First-principles data

| Formula | Symmetry | Case | Functional | Remark | Electron effective mass [m₀] |
|---|---|---|---|---|---|
| ordered GaSe₀.₇₅S₀.₂₅ | No. 187 | - | PBEsol+D3 | - | 0.15 |
| SnHfO₃ (tin hafnium oxide) | No. 148 | -1.5% biaxial strain in the (0001) plane | r2SCAN+rVV10 | - | 0.98 |
| GeO₈TiZr₂ | No. 8 | -1.2% biaxial strain in the (010) plane | PBEsol | doubtful | 7.43 |
| BiSbSeTe₂ | - | 2D form, +1% biaxial strain in its plane | PBE | - | 0.09 |